{"compound": "BaSr3Ca8", "space_group": "Cm, monoclinic", "method": "r2SCAN meta-GGA", "resistivity times mean free path along worst axis [×10⁻¹⁶ Ω m²]": 176, "spin polarisation of current [%]": 6}
{"compound": "Ni2CuAu", "space_group": "I-4m2, tetragonal", "method": "r2SCAN+SOC", "magnetic anisotropy constant [MJ/m³]": 1.10, "magnetic anisotropy energy [meV per magnetic atom]": 0.17, "magnetic anisotropy field [T]": 9.1, "magnetic hardness parameter": 3.87, "bound on the energy product [kJ/m³]": 18}
{"compound": "MnSnO4", "space_group": "Cmmm, orthorhombic", "method": "r2SCAN+U", "rms displacement at 298 K (O, a) [Å]": 0.073, "rms displacement at 298 K (O, b) [Å]": 0.079, "rms displacement at 298 K (O, c) [Å]": 0.061}
{"compound": "Tl3AgTe2Se6", "space_group": "C2/m, monoclinic", "method": "r2SCAN+rVV10", "energy above hull [meV/atom]": 20}